PET-OMat-S (machine-learned potential) gives the (11-20) Ga₂AlAs₃ surface (P3m1, trigonal) (6.0-Å-thick slab) a surface energy of 0.64 J/m2. LDA gives the (11-20) surface of WC-type NbN (P-6m2) (14.6 Å film) a surface energy of 3.39 J/m2. BLYP predicts that the (11-20) BaAl₂P₂ surface (P6₃/mmc, hexagonal) (7.9-Å-thick slab) has a surface energy of 0.56 J/m2. PBE predicts that the (10-10) In₂AlP₃ surface (P-3m1, trigonal) (13.0-Å-thick slab) (remark: doubtful: it includes the strain energy of another functional's geometry) has a surface energy of 0.53 J/m2. PET-OMat-S (machine-learned potential) gives the (0001) surface of hexagonal Gd2O3 (P-3m1) (11.9 Å film) a surface energy of 0.70 J/m2. LDA gives the (11-20) GaAlNP surface (P3m1, trigonal) (5.3-Å-thick slab) (remark: doubtful: it includes the strain energy of another functional's geometry) a surface energy of 0.83 J/m2. PW91 predicts that the (110) surface of CuP2 (P21/c) (10.6 Å film) (remark: doubtful: it includes the strain energy of another functional's geometry) has a surface energy of 0.66 J/m2. PBE gives the (010) Ga₂Al₃ surface (C2/m, monoclinic) (8.8-Å-thick slab) a surface energy of 0.77 J/m2.